Simulation summary

| crystal | symmetry | case | functional | remark | result |
|---|---|---|---|---|---|
| HfTi2Cr | Immm | - | DFT-HSE06 | without LO-TO splitting | ω<sub>max</sub>(Γ) 292 cm-1 |
| Ge<sub>5</sub>SSe<sub>2</sub>Te<sub>2</sub> | No. 160 | - | DFT-PBEsol | - | softest optical mode frequency at q = 0 (negative if unstable) 42.31 cm-1 |
| ZnZrF<sub>6</sub> | No. 148 | - | PBEsol+U | - | calculated minimum vertical band gap 7.052 eV |
| PbBiF5 | C2/c | - | WC | - | average electron effective mass 0.53 m_0 |
| HfTi2O6 | C2 | - | DFT-r2SCAN | - | cell volume per atom 12.6 A^3/atom |
| BaPdZnAl | No. 160 | - | PET-OMat-S (machine-learned potential) | - | softest optical mode frequency at q = 0 (negative if unstable) 49.14 cm-1 |
| NbIr | P4/mmm | -0.8% biaxial strain in the (110) plane | DFT-PBEsol | - | DOS near E<sub>F</sub> (about ±0.2 eV) 0.784 states/eV per atom; ⟨v<sub>F</sub>⟩ 6.291 10⁵ m/s; energy relative to the unstrained structure 2.138 meV/atom; average of the two in-plane principal stresses (tension taken as positive) -2.640 GPa |
| YAuOSe | No. 129 | - | WC | - | calculated energy band gap 0.30 eV |
| FrCsPb<sub>2</sub>F<sub>6</sub> | No. 225 | -0.8% biaxial strain parallel to (111) | PET-MAD-S 1.6 (machine-learned potential) | - | softest optical mode frequency at q = 0 (negative if unstable) -51.83 cm-1 |
| cubic perovskite BaSiO3 | Pm-3m | - | AFQMC | - | cell volume per atom 10.8 A^3/atom |
| Nb<sub>2</sub>PtAl<sub>3</sub> | No. 194 | - | PET-OMat-S (machine-learned potential) | - | isotropic shear modulus μ (Hill approximation) 98.14 GPa; VRH-averaged elastic modulus E 243.8 GPa; elastic stiffness constant C<sub>11</sub> 285.2 GPa; elastic stiffness constant C<sub>12</sub> 81.89 GPa; elastic stiffness constant C<sub>13</sub> 94.84 GPa; elastic stiffness constant C<sub>33</sub> 306.2 GPa |
| ScAsS4 | P-1 | - | r2SCAN+D3(BJ) | - | calculated energy band gap 1.47 eV |
| Na<sub>4</sub>CaSb<sub>2</sub> | No. 166 | - | DFT-r2SCAN | - | calculated minimum vertical band gap 1.362 eV |
| Ba<sub>2</sub>CaV<sub>2</sub>O<sub>8</sub> | No. 166 | lattice fixed to that of Ba<sub>2</sub>SrV<sub>2</sub>O<sub>8</sub> | AK13 | - | calculated minimum vertical band gap 4.406 eV |
| HfPbGe<sub>2</sub>O<sub>8</sub> | No. 10 | - | mBJ | - | calculated minimum vertical band gap 1.858 eV |
| Ta<sub>7</sub>Mo | No. 65 | -2.4% biaxial strain parallel to (010) | DFT-PBEsol | - | softest optical mode frequency at q = 0 (negative if unstable) 99.48 cm-1 |
| Mo2O3 | R-3c | +1.5% uniaxial strain along [11-20] | PET-MAD-S 1.6 (machine-learned potential) | - | cell volume per atom 10.5 A^3/atom |
| Mg5CdO6 | Amm2 | on the lattice of Mg5ZnO6 | DFT-HSE06 | - | calculated energy band gap 3.10 eV |
| Sc3As2S | P-3m1 | +1.2% biaxial strain in the (0001) plane | DFT-HSE06 | - | softest optical mode frequency at q = 0 (negative if unstable) 116.6 cm-1 |
| BeInAlSe<sub>4</sub> | No. 82 | - | DFT-r2SCAN | - | cell volume per atom 24.1 A^3/atom |
| Al<sub>2</sub>GeSe | No. 122 | +3% biaxial strain parallel to (001) | DFT-PBEsol | - | energy relative to the unstrained structure 11.06 meV/atom; average of the two in-plane principal stresses (tension taken as positive) 2.412 GPa |
| Al<sub>4</sub>P<sub>2</sub>AsSb | No. 111 | - | PET-OMAD-S (machine-learned potential) | - | cell volume per atom 23.0 A^3/atom |
| La<sub>3</sub>NOS<sub>2</sub> | No. 12 | - | SevenNet-l3i5+D3(BJ) (machine-learned potential) | - | bulk modulus B<sub>0</sub> 62 GPa |
| YPt<sub>5</sub>Al<sub>2</sub> | No. 139 | - | DFT (LDA) | - | DOS near E<sub>F</sub> (about ±0.2 eV) 0.216 states/eV per atom |
| Ga4P3As | Amm2 | - | DFT-r2SCAN | - | softest optical mode frequency at q = 0 (negative if unstable) 72.81 cm-1; direction-averaged lattice contribution to the thermal conductivity at room temperature 46.49 W/m·K; orientation-averaged phonon thermal conductivity at room temperature for isotopically pure material 48.23 W/m·K |
| RhNi<sub>2</sub>Zn<sub>3</sub> | No. 123 | - | DFT-PBEsol | - | elastic stiffness constant C<sub>33</sub> 246.2 GPa; elastic stiffness constant C<sub>44</sub> 117.3 GPa; Poisson's ratio (Voigt–Reuss–Hill average) 0.338 |
| LaYPd<sub>2</sub> | No. 123 | - | PET-OMat-S (machine-learned potential) | - | softest optical mode frequency at q = 0 (negative if unstable) 50.12 cm-1 |
| NaHf<sub>2</sub>N<sub>3</sub> | No. 164 | +1% biaxial strain parallel to (0001) | DFT-HSE06 | - | strain along the (0001) plane normal -0.333 % |
| K<sub>2</sub>Li<sub>2</sub>ZrSe<sub>4</sub> | No. 12 | - | DFT (LDA) | - | formation energy from the elements -1.36 eV/atom |
| Hf3VCN2 | I4mm | - | MACE-MPA-0 (machine-learned potential) | - | bulk modulus B<sub>0</sub> 218 GPa |
| PdSnSb | No. 216 | - | WC | - | DOS near E<sub>F</sub> (about ±0.2 eV) 0.601 states/eV per atom; ⟨v<sub>F</sub>⟩ 7.312 10⁵ m/s |
| FeCuN | No. 129 | at a pressure of 4 GPa | TPSS | - | DOS near E<sub>F</sub> (about ±0.2 eV) 0.930 states/eV per atom; spin polarization P close to the Fermi level -41.57 %; largest single-site spin moment (m<sub>max</sub>) 2.467 μ_B |